Calculated properties

We ran r²SCAN+rVV10 on cubic zinc-blende AlN with 16.7% of the cations substituted by In (fully relaxed, single Al40In8N48 SQS) (remark: not checked against measurements) and found that its energy relative to the wurtzite phase is 52.7 meV per formula unit.

When the C-O pair (interstitial C and interstitial O) in CuAl2 in I4/mcm (θ phase structure, 96-site supercell, 3.50 Å apart, sharing 1 host neighbour, C beside 5 Al, O beside 4 Al) is calculated with r2SCAN, the excess relaxation volume of the pair over the two separated defects combined is -0.3 Å³, the greatest distance moved by a host atom is 0.51 angstrom, the C Bader charge is -2.90 e, the minimum C-Al distance is 1.94 angstrom, the O Bader charge is -1.82 e and the minimum O-Al distance is 1.92 angstrom.